Relaxed structures from a DFT study of interstitial O near the interface of orthorhombic Hf0.5Zr0.5O2(100) on amorphous SiO2

They can include metastable forms and reference structures, such as a clean host or a free molecule. Learned potentials proposed many of the starting structures, and made any amorphous part.

A periodic cell (Hf25O175Si37Zr25, charge -2), relaxed in r2SCAN:
262
Lattice="11.3069 0 0 0.0483 11.343 0 0 0 25.8547" pbc="T T T"
O 6.728 1.077 0.179
O 2.886 5.996 0.157
O 4.943 7.634 0.209
O 9.304 1.903 0.257
O 0.348 6.777 0.302
O 7.265 8.866 0.253
O 2.423 10.922 0.338
O 4.881 4.11 0.361
Zr 2.375 1.858 0.941
Zr 9.123 4.123 0.968
Hf 1.107 4.994 0.991
Hf 3.535 9.319 1.106
Zr 11.308 8.616 1.175
Zr 4.668 5.822 1.307
Zr 6.829 10.716 1.329
Hf 10.441 0.614 1.41
Hf 5.908 2.8 1.379
Hf 8.239 7.423 1.397
O 8.8 10.739 1.725
O 4.212 1.615 1.769
O 10.939 3.685 1.828
O 6.629 6.227 1.817
O 1.869 8.329 1.816
O 0.884 1.094 2.374
O 7.693 3.332 2.404
O 2.069 3.403 2.442
O 9.934 7.921 2.547
O 5.312 10.132 2.453
O 8.914 5.617 2.589
O 11.067 10.242 2.649
O 3.203 5.59 2.663
O 4.205 7.909 2.652
O 6.45 1.063 2.777
O 5.312 4.202 2.896
O 0.705 6.088 2.922
O 7.481 8.699 2.948
O 2.959 10.471 2.895
O 9.78 1.617 3.08
Zr 4.433 0.542 3.596
Zr 0.319 2.818 3.616
Zr 7.074 5.16 3.642
Zr 2.449 7.334 3.603
Zr 9.316 9.694 3.715
Hf 7.95 1.788 4.027
Hf 10.335 6.28 4.027
Hf 5.65 8.654 3.974
Hf 1.291 10.909 3.979
Hf 3.522 4.115 4.074
O 2.575 1.174 4.202
O 10.388 4.227 4.51
O 5.867 6.61 4.458
O 1.192 8.727 4.453
O 8.118 11.044 4.5
O 4.502 2.384 4.682
O 7.283 3.571 4.993
O 0.329 1.319 5.092
O 2.746 5.85 5.138
O 9.569 8.085 5.06
O 4.995 10.439 5.086
O 1.803 3.509 5.23
O 8.49 5.819 5.232
O 3.936 8.139 5.245
O 10.713 10.374 5.256
O 6.521 1.246 5.524
O 0.173 6.5 5.747
O 6.937 8.8 5.685
O 9.168 2.033 5.769
O 4.766 4.497 5.754
O 2.201 10.845 5.911
Zr 2.286 1.671 6.196
Zr 0.11 8.64 6.244
Zr 9.089 4.046 6.292
Zr 4.586 6.442 6.299
Zr 6.882 10.835 6.357
Hf 5.701 2.831 6.487
Hf 10.368 0.644 6.608
Hf 8.145 7.421 6.588
Hf 1.383 5.118 6.66
Hf 3.635 9.671 6.658
O 6.443 6.299 7.136
O 1.938 8.431 7.133
O 4.089 1.617 7.183
O 10.956 3.964 7.157
O 8.707 10.836 7.2
O 0.836 1.147 7.622
O 7.582 3.424 7.682
O 3.155 5.672 7.715
O 9.907 7.956 7.652
O 5.405 10.216 7.722
O 8.778 5.683 7.849
O 11.06 10.212 7.828
O 4.28 7.995 7.9
O 1.996 3.413 7.964
O 6.5 1.126 8.078
O 7.527 8.6 8.337
O 9.759 1.772 8.438
O 5.204 3.914 8.392
O 0.753 6.219 8.376
O 3.068 10.76 8.45
Zr 0.188 2.9 8.942
Zr 6.918 5.187 8.864
Zr 2.494 7.418 8.894
Zr 9.244 9.742 8.892
Zr 4.738 0.63 9.003
Hf 1.209 10.845 9.147
Hf 10.206 6.426 9.174
Hf 7.907 1.943 9.322
Hf 3.424 4.051 9.333
Hf 5.712 8.712 9.31
O 5.688 6.599 9.694
O 1.204 8.773 9.659
O 10.303 4.365 9.829
O 3.518 1.977 10.009
O 8.312 11.291 10.012
O 0.619 1.224 10.132
O 2.729 5.822 10.287
O 9.611 8.162 10.252
O 5.144 10.453 10.325
O 7.286 3.708 10.412
O 8.4 5.988 10.401
O 10.723 10.39 10.373
O 3.894 8.204 10.578
O 6.185 1.458 10.693
O 1.586 3.553 10.658
O 11.316 6.564 11.03
O 7.033 8.96 10.968
O 4.664 4.296 11.071
O 9.148 2.229 11.171
O 2.256 10.851 11.153
Zr 2.171 1.571 11.526
Zr 9.039 4.292 11.483
Zr 4.47 6.401 11.459
Zr 0.151 8.684 11.452
Hf 9.979 0.437 11.656
Zr 6.757 10.977 11.717
Hf 8.253 7.566 11.834
Hf 1.234 5.279 11.855
Hf 5.91 3.052 12.12
O 6.404 6.391 12.174
O 1.842 8.255 12.32
Hf 3.38 9.525 12.288
O 10.858 4.021 12.532
O 0.254 1.501 12.634
O 8.481 11.135 12.639
O 3.005 5.825 12.855
O 9.898 8.207 12.9
O 10.987 10.361 12.949
O 3.479 1.025 12.99
O 8.794 5.827 13.008
O 5.172 10.406 13.131
O 6.097 1.289 13.197
O 4.63 7.757 13.207
O 1.887 3.297 13.291
O 7.449 3.827 13.253
Si 0.27 2.896 13.418
O 7.31 8.311 13.549
O 4.538 3.448 13.61
Si 6.124 7.264 13.581
Si 4.792 0.524 13.808
O 0.789 5.881 13.792
Si 10.34 9.318 14.016
Si 7.821 5.175 14.149
O 2.723 9.892 14.176
Si 2.268 6.15 14.332
Si 3.157 3.539 14.394
O 6.506 6.05 14.639
O 0.304 8.765 14.842
O 11.038 2.721 14.888
O 9.21 9.637 15.138
O 2.877 4.912 15.197
O 2.529 7.467 15.21
Si 1.885 8.961 15.17
O 4.745 0.685 15.443
O 2.849 2.383 15.499
O 8.703 4.992 15.497
O 0.362 0.309 15.971
Si 11.071 1.785 16.197
Si 4.091 1.856 16.38
O 9.52 7.372 16.454
O 9.519 1.589 16.614
O 5.059 3.171 16.553
Si 9.223 8.966 16.622
Si 9.415 5.783 16.724
O 1.803 9.576 16.698
O 10.814 5.031 17.059
Si 0.558 10.508 17.137
O 0.553 2.642 17.323
O 7.505 3.094 17.334
O 7.798 9.17 17.428
O 10.461 9.697 17.399
Si 6.042 3.597 17.761
O 3.66 1.434 17.893
Si 8.708 2.186 17.87
Si 11.098 3.827 18.122
O 8.64 5.585 18.116
O 6.099 5.174 18.162
O 0.811 0.008 18.492
O 8.083 0.957 18.697
O 9.747 3.113 18.715
Si 7.086 8.931 18.895
Si 7.346 5.824 19.014
O 5.573 2.759 19.061
O 5.471 9.068 19.183
O 0.689 4.348 19.332
O 7.328 7.398 19.299
Si 4.255 1.869 19.355
O 1.293 6.922 19.689
O 7.795 9.97 19.91
Si 8.451 0.074 19.995
Si 0.328 10.973 19.971
O 4.709 0.54 20.125
O 0.586 9.399 20.077
O 10.073 11.247 20.099
O 3.311 2.682 20.407
O 7.485 5.08 20.432
Si 1.182 5.454 20.372
O 3.104 8.736 20.432
Si 1.564 8.25 20.588
Si 4.712 8.804 20.621
O 2.656 5.121 20.909
O 0.997 0.49 21.111
O 5.097 4.388 21.213
O 7.98 0.889 21.28
Si 3.585 3.932 21.446
O 5.228 7.459 21.359
Si 4.688 0.178 21.712
Si 6.598 4.641 21.712
O 0.199 5.53 21.657
O 5.098 9.959 21.695
O 1.066 7.949 22.099
O 3.255 0.412 22.346
O 7.238 3.273 22.26
Si 7.233 1.678 22.443
O 5.729 1.099 22.532
Si 1.689 0.684 22.551
O 6.527 5.795 22.844
Si 0.468 6.619 22.843
Si 5.479 7.04 22.917
O 3.386 3.697 23.035
O 1.407 2.173 23.115
O 4.097 6.669 23.638
O 1.207 10.943 23.634
O 10.409 6.759 23.679
O 8.065 1.398 23.796
O 1.643 6.2 23.843
O 6.163 8.254 23.76
Si 2.509 2.87 24.137
Si 2.842 6.947 24.678
O 3.295 1.728 24.936
O 2.655 8.48 25.129
Si 1.121 11.106 25.233
Si 7.91 1.922 25.299
Si 10.201 6.435 25.281
Si 5.871 8.692 25.283
O 1.868 3.595 25.484
O 10.698 4.793 25.527
O 7.428 3.425 25.631
O 0.569 1.237 25.723
O 5.194 10.113 25.677
O 8.654 5.902 25.82
O 9.697 7.993 25.843
O 11.171 10.266 25.84

A periodic cell (Hf25O175Si37Zr25, charge -2), relaxed in r2SCAN:
262
Lattice="11.3069 0 0 0.0483 11.343 0 0 0 25.8547" pbc="T T T"
O 9.7 7.983 0.001
O 11.199 10.245 0.033
O 6.721 1.08 0.132
O 2.892 6.003 0.144
O 4.966 7.636 0.197
O 7.281 8.843 0.213
O 9.31 1.895 0.276
O 0.375 6.79 0.29
O 4.887 4.126 0.367
O 2.455 10.907 0.374
Zr 2.401 1.835 0.985
Zr 9.126 4.127 0.971
Hf 1.106 4.992 1.001
Hf 3.575 9.28 1.031
Zr 11.291 8.593 1.217
Zr 6.825 10.699 1.248
Zr 4.645 5.828 1.31
Hf 10.447 0.618 1.444
Hf 5.9 2.792 1.356
Hf 8.227 7.397 1.386
O 8.778 10.767 1.71
O 4.244 1.608 1.769
O 10.934 3.681 1.83
O 6.6 6.2 1.834
O 1.881 8.46 1.838
O 5.277 10.08 2.326
O 7.678 3.322 2.419
O 0.925 1.082 2.451
O 2.026 3.388 2.47
O 3.158 5.564 2.634
O 8.897 5.609 2.569
O 4.165 7.886 2.616
O 9.884 7.929 2.555
O 6.481 1.017 2.714
O 10.987 10.236 2.668
O 0.684 6.138 2.889
O 7.465 8.709 2.905
O 5.271 4.059 2.963
O 9.784 1.624 3.103
O 3 10.747 3.077
Zr 4.617 0.507 3.619
Zr 2.432 7.33 3.623
Zr 0.274 2.845 3.667
Zr 7.058 5.129 3.659
Zr 9.229 9.712 3.745
Hf 5.659 8.58 3.926
Hf 7.936 1.831 4.033
Hf 10.309 6.324 4.026
Hf 1.205 10.854 3.962
Hf 3.413 4.086 4.056
O 5.825 6.551 4.432
O 1.132 8.721 4.399
O 3.51 1.971 4.472
O 10.352 4.256 4.496
O 8.044 11.125 4.506
O 5.12 10.3 4.936
O 0.524 1.278 5.043
O 7.315 3.591 5.049
O 9.569 8.104 5.04
O 2.738 5.823 5.099
O 8.475 5.857 5.194
O 3.929 8.103 5.223
O 6.177 1.388 5.314
O 1.724 3.525 5.278
O 10.65 10.403 5.256
O 6.991 8.829 5.633
O 9.178 2.021 5.735
O 4.75 4.322 5.654
O 0.155 6.506 5.721
O 2.162 10.842 5.754
Zr 2.437 1.603 6.308
Zr 9.105 4.109 6.292
Zr 4.569 6.382 6.294
Zr 0.09 8.652 6.259
Zr 6.766 10.951 6.282
Hf 10.384 0.657 6.628
Hf 8.131 7.47 6.583
Hf 3.65 9.707 6.625
O 4.105 0.408 6.705
Hf 5.847 2.974 6.727
Hf 1.338 5.097 6.677
O 6.455 6.29 7.07
O 1.914 8.47 7.089
O 10.894 3.949 7.155
O 8.621 10.858 7.157
O 3.943 2.505 7.591
O 3.146 5.636 7.643
O 9.911 7.999 7.63
O 0.892 1.128 7.65
O 7.649 3.454 7.721
O 5.539 10.083 7.723
O 8.823 5.726 7.827
O 11.014 10.248 7.823
O 4.269 7.962 7.859
O 6.426 1.228 7.964
O 1.788 3.564 8.106
O 0.737 6.286 8.333
O 9.747 1.725 8.41
O 5.369 4.195 8.447
O 7.554 8.489 8.377
O 3.008 10.552 8.523
Zr 4.583 0.582 8.763
Zr 7.001 5.329 8.915
Zr 2.49 7.42 8.861
Zr 9.176 9.766 8.874
Zr 0.12 2.897 9.022
Hf 3.492 3.898 9.228
Hf 10.227 6.489 9.182
Hf 1.158 10.818 9.188
Hf 5.696 8.741 9.322
Hf 7.896 1.958 9.354
O 1.147 8.737 9.648
O 5.721 6.662 9.712
O 10.317 4.423 9.835
O 8.239 11.304 9.944
O 3.509 1.87 10.043
O 0.575 1.206 10.175
O 2.734 5.798 10.22
O 5.16 10.556 10.237
O 9.602 8.197 10.257
O 7.327 3.772 10.417
O 8.438 6.038 10.425
O 10.676 10.393 10.373
O 3.882 8.223 10.561
O 6.268 1.545 10.704
O 1.588 3.501 10.727
O 4.645 4.259 11.039
O 11.317 6.57 11.031
O 7.011 8.999 10.971
O 9.206 2.252 11.091
O 2.184 10.807 11.192
Zr 4.444 6.377 11.411
Zr 9.048 4.327 11.497
Zr 0.14 8.683 11.458
Zr 2.158 1.553 11.557
Hf 10.007 0.458 11.666
Zr 6.716 11.037 11.669
Hf 1.25 5.26 11.82
Hf 8.227 7.605 11.843
Hf 5.914 3.079 12.113
O 6.382 6.366 12.163
O 1.824 8.224 12.332
Hf 3.35 9.5 12.304
O 10.849 4.019 12.543
O 8.464 11.181 12.583
O 0.234 1.501 12.683
O 3.005 5.802 12.832
O 9.88 8.216 12.906
O 3.43 0.998 13.034
O 8.779 5.85 13.015
O 10.977 10.365 12.963
O 5.151 10.401 13.099
O 6.053 1.292 13.175
O 4.603 7.735 13.185
O 1.88 3.283 13.324
O 7.475 3.82 13.257
Si 0.264 2.909 13.445
O 4.532 3.438 13.611
Si 6.091 7.235 13.567
O 7.272 8.29 13.558
Si 4.77 0.508 13.803
O 0.792 5.858 13.771
Si 10.332 9.319 14.022
Si 7.815 5.177 14.15
O 2.713 9.87 14.195
Si 2.267 6.132 14.312
Si 3.159 3.525 14.405
O 6.482 6.027 14.633
O 11.025 2.734 14.915
O 0.289 8.756 14.851
O 9.199 9.637 15.142
O 2.886 4.909 15.192
O 2.513 7.444 15.207
Si 1.873 8.936 15.18
O 4.746 0.659 15.443
O 2.856 2.377 15.524
O 8.699 5 15.499
O 0.377 0.305 15.982
Si 11.076 1.778 16.208
Si 4.1 1.829 16.384
O 9.534 7.372 16.465
O 9.528 1.563 16.636
O 5.072 3.141 16.555
Si 9.225 8.963 16.624
Si 9.421 5.782 16.723
O 1.792 9.549 16.711
O 10.815 5.02 17.064
Si 0.561 10.5 17.146
O 0.556 2.629 17.339
O 7.514 3.079 17.344
O 7.796 9.155 17.429
O 10.454 9.706 17.406
Si 6.047 3.579 17.76
O 3.683 1.402 17.904
Si 8.713 2.171 17.883
Si 11.097 3.817 18.126
O 6.098 5.16 18.145
O 8.645 5.583 18.115
O 0.876 11.336 18.506
O 8.082 0.946 18.714
O 9.748 3.105 18.725
Si 7.089 8.914 18.893
Si 7.342 5.808 18.999
O 5.575 2.757 19.07
O 5.477 9.072 19.186
O 0.688 4.335 19.338
O 7.311 7.379 19.3
Si 4.268 1.851 19.364
O 1.313 6.904 19.691
O 7.819 9.94 19.91
Si 8.461 0.049 19.998
Si 0.336 10.953 19.979
O 0.575 9.374 20.069
O 10.086 11.247 20.105
O 4.738 0.538 20.157
O 3.306 2.655 20.412
O 7.477 5.046 20.409
Si 1.181 5.439 20.375
O 3.103 8.739 20.426
Si 1.568 8.239 20.58
Si 4.712 8.794 20.616
O 2.641 5.091 20.938
O 1.006 0.439 21.145
O 5.085 4.363 21.217
O 7.982 0.838 21.296
O 5.216 7.433 21.336
Si 3.576 3.9 21.456
Si 4.702 0.158 21.737
Si 6.596 4.602 21.687
O 0.185 5.534 21.651
O 5.096 9.933 21.707
O 1.077 7.946 22.097
O 7.236 3.236 22.234
O 3.269 0.403 22.372
Si 7.248 1.646 22.45
Si 1.7 0.654 22.58
O 5.751 1.055 22.577
O 6.538 5.759 22.817
Si 0.468 6.619 22.834
Si 5.49 6.999 22.883
O 3.386 3.662 23.049
O 1.406 2.14 23.149
O 4.115 6.635 23.626
O 10.418 6.766 23.681
O 6.196 8.201 23.721
O 1.232 10.92 23.679
O 8.113 1.408 23.792
O 1.647 6.187 23.826
Si 2.51 2.847 24.163
Si 2.854 6.925 24.648
O 3.3 1.712 24.969
O 2.703 8.465 25.098
Si 5.897 8.668 25.227
Si 7.929 1.922 25.294
Si 10.212 6.44 25.28
Si 1.142 11.088 25.276
O 1.88 3.583 25.511
O 10.706 4.803 25.54
O 7.444 3.425 25.632
O 5.219 10.097 25.567
O 0.588 1.215 25.778
O 8.655 5.896 25.802

A periodic cell (Hf25O175Si37Zr25, charge -2), relaxed in r2SCAN:
262
Lattice="11.3069 0 0 0.0483 11.343 0 0 0 25.8547" pbc="T T T"
O 9.656 7.982 0.042
O 11.212 10.244 0.028
O 6.782 1.002 0.101
O 2.847 5.986 0.219
O 4.935 7.586 0.245
O 9.34 1.862 0.258
O 4.893 4.097 0.339
O 0.313 6.773 0.307
O 7.251 8.79 0.25
O 2.464 10.915 0.37
Zr 2.429 1.867 0.945
Hf 1.037 4.942 0.907
Zr 9.06 4.138 0.973
Hf 3.558 9.316 1.119
Zr 11.284 8.588 1.214
Hf 5.925 2.74 1.297
Zr 4.642 5.771 1.324
Zr 6.875 10.653 1.267
Hf 10.492 0.605 1.429
Hf 8.206 7.36 1.465
O 4.276 1.534 1.678
O 8.838 10.741 1.72
O 10.886 3.699 1.799
O 6.558 6.167 1.932
O 1.86 8.41 1.871
O 2.04 3.467 2.324
O 0.972 1.1 2.44
O 7.678 3.298 2.369
O 5.312 10.12 2.378
O 8.894 5.612 2.576
O 9.9 7.93 2.582
O 6.513 1.004 2.693
O 4.159 7.969 2.699
O 11.06 10.239 2.693
O 3.331 5.593 2.813
O 5.263 3.905 2.925
O 0.719 6.112 2.92
O 7.48 8.777 2.918
O 3.02 10.669 2.997
O 9.818 1.61 3.081
Zr 4.619 0.526 3.564
Zr 0.288 2.878 3.586
Zr 2.431 7.312 3.63
Zr 9.284 9.71 3.739
Zr 6.888 5.087 3.805
Hf 7.99 1.817 3.971
Hf 10.304 6.256 4.019
Hf 5.664 8.7 3.977
Hf 1.292 10.894 3.988
Hf 3.506 4.029 4.161
O 3.337 1.894 4.267
O 10.289 4.224 4.477
O 5.99 6.791 4.501
O 1.25 8.794 4.488
O 8.088 11.124 4.521
O 0.529 1.293 5.029
O 7.471 3.5 4.987
O 9.588 8.081 5.048
O 1.525 3.641 5.09
O 5.069 10.418 5.056
O 2.837 5.836 5.209
O 6.124 1.381 5.265
O 5.344 4.639 5.319
O 8.466 5.828 5.266
O 3.967 8.154 5.284
O 10.723 10.381 5.273
O 0.236 6.501 5.703
O 7.021 8.929 5.699
O 2.448 11.053 5.729
O 9.201 1.97 5.754
Zr 2.342 1.85 6.246
O 3.65 3.45 6.195
Zr 9.102 4.053 6.294
Zr 4.625 6.444 6.258
Zr 0.109 8.609 6.258
Zr 6.854 10.996 6.292
Hf 10.414 0.635 6.604
Hf 5.616 2.914 6.611
Hf 8.126 7.463 6.573
Hf 1.44 5.098 6.663
Hf 3.676 9.744 6.654
O 1.952 8.556 7.125
O 4.155 1.369 7.18
O 10.96 3.968 7.16
O 6.448 6.342 7.176
O 8.691 10.858 7.181
O 0.861 1.146 7.628
O 9.903 7.972 7.633
O 7.576 3.476 7.702
O 3.203 5.692 7.748
O 5.473 10.223 7.705
O 11.06 10.22 7.83
O 8.801 5.703 7.86
O 4.299 8.016 7.886
O 6.533 1.194 7.965
O 1.933 3.43 8.037
O 0.771 6.282 8.334
O 9.754 1.774 8.423
O 5.21 3.942 8.421
O 7.551 8.566 8.372
O 3.078 10.707 8.468
Zr 6.966 5.235 8.883
Zr 2.522 7.459 8.873
Zr 9.225 9.766 8.874
Zr 4.763 0.623 8.993
Zr 0.149 2.902 8.967
Hf 1.216 10.852 9.147
Hf 10.228 6.455 9.164
Hf 7.913 1.966 9.311
Hf 5.728 8.709 9.294
Hf 3.402 4.089 9.353
O 5.69 6.607 9.712
O 1.201 8.78 9.659
O 10.316 4.395 9.836
O 3.516 1.976 9.982
O 8.277 11.306 9.973
O 0.616 1.232 10.148
O 9.623 8.179 10.244
O 2.716 5.857 10.295
O 5.166 10.446 10.308
O 7.296 3.727 10.426
O 8.413 6.005 10.408
O 10.714 10.408 10.369
O 6.188 1.477 10.641
O 3.897 8.22 10.576
O 1.603 3.569 10.686
O 11.316 6.574 11.034
O 7.046 8.969 10.977
O 9.179 2.243 11.139
O 4.647 4.306 11.075
O 2.257 10.859 11.154
Zr 0.154 8.696 11.445
Zr 2.187 1.587 11.517
Zr 9.052 4.308 11.491
Zr 4.472 6.422 11.463
Hf 10.016 0.457 11.661
Zr 6.774 10.985 11.686
Hf 8.263 7.58 11.836
Hf 1.24 5.3 11.867
Hf 5.915 3.07 12.105
O 6.41 6.394 12.178
O 1.844 8.26 12.319
Hf 3.38 9.532 12.287
O 10.867 4.026 12.545
O 0.272 1.511 12.649
O 8.497 11.153 12.61
O 3.017 5.831 12.867
O 9.909 8.214 12.9
O 3.492 1.032 12.979
O 8.802 5.834 13.015
O 10.995 10.369 12.957
O 5.184 10.412 13.109
O 6.108 1.297 13.154
O 7.457 3.832 13.249
O 4.64 7.766 13.209
O 1.906 3.306 13.298
Si 0.293 2.908 13.43
O 4.557 3.449 13.615
Si 6.133 7.267 13.584
O 7.321 8.311 13.557
Si 4.811 0.53 13.783
O 0.802 5.882 13.81
Si 10.353 9.318 14.02
Si 7.826 5.177 14.151
O 2.734 9.894 14.181
Si 2.284 6.146 14.345
Si 3.176 3.537 14.4
O 6.512 6.052 14.643
O 0.318 8.763 14.842
O 11.077 2.729 14.905
O 9.219 9.623 15.143
O 2.895 4.908 15.208
O 2.547 7.467 15.217
Si 1.899 8.957 15.172
O 4.776 0.687 15.418
O 2.862 2.37 15.497
O 8.707 4.982 15.498
O 0.378 0.299 15.982
Si 11.089 1.776 16.201
Si 4.107 1.837 16.369
O 9.539 7.354 16.46
O 9.528 1.581 16.584
O 5.053 3.165 16.554
Si 9.231 8.945 16.626
Si 9.422 5.765 16.729
O 1.813 9.563 16.703
O 10.813 5 17.071
Si 0.567 10.492 17.143
O 7.503 3.068 17.308
O 0.553 2.618 17.351
O 7.802 9.129 17.435
O 10.466 9.685 17.401
Si 8.701 2.153 17.84
Si 6.048 3.576 17.756
O 3.695 1.383 17.879
Si 11.078 3.797 18.14
O 8.644 5.569 18.121
O 6.107 5.15 18.166
O 0.87 11.319 18.507
O 8.084 0.903 18.642
O 9.722 3.075 18.709
Si 7.083 8.896 18.901
Si 7.351 5.797 19.023
O 5.591 2.726 19.052
O 5.466 9.024 19.189
Si 4.277 1.83 19.343
O 7.328 7.368 19.324
O 0.632 4.316 19.375
O 1.261 6.887 19.702
O 7.79 9.946 19.908
Si 8.444 0.052 19.964
Si 0.315 10.929 19.974
O 4.744 0.521 20.141
O 0.541 9.349 20.069
O 10.066 11.237 20.093
O 3.305 2.648 20.366
O 7.487 5.043 20.438
Si 1.151 5.426 20.397
O 3.078 8.717 20.408
Si 1.543 8.221 20.585
Si 4.687 8.762 20.617
O 2.635 5.086 20.897
O 0.997 0.405 21.133
O 7.959 0.896 21.223
O 5.082 4.36 21.172
Si 3.573 3.895 21.407
O 5.164 7.409 21.368
Si 4.705 0.139 21.723
Si 6.576 4.6 21.7
O 0.192 5.517 21.7
O 5.078 9.911 21.694
O 1.078 7.933 22.111
O 3.269 0.399 22.345
O 7.199 3.234 22.264
Si 7.247 1.64 22.434
Si 1.699 0.633 22.56
O 5.763 1.016 22.569
O 6.488 5.745 22.839
Si 0.455 6.624 22.871
Si 5.438 6.984 22.922
O 3.377 3.656 22.994
O 1.393 2.126 23.097
O 8.146 1.377 23.749
O 4.072 6.616 23.68
O 10.389 6.804 23.691
O 1.245 10.906 23.671
O 6.14 8.188 23.759
O 1.613 6.201 23.89
Si 2.494 2.844 24.1
Si 2.826 6.925 24.723
O 3.297 1.728 24.918
O 2.671 8.461 25.167
Si 7.973 1.87 25.264
Si 10.148 6.452 25.284
Si 5.857 8.626 25.281
Si 1.162 11.082 25.268
O 1.837 3.596 25.412
O 10.631 4.802 25.487
O 7.448 3.367 25.585
O 5.193 10.057 25.638
O 0.611 1.215 25.762
O 8.587 5.908 25.812
